Calculated properties

According to r2SCAN meta-GGA, tetragonal SrIrAl4Si2 in P4/mmm (lattice parameters set to CaIrAl4Si2 values) has a mean density of states in a window of roughly ±0.2 eV centred on E_F of 0.182 states/eV per atom.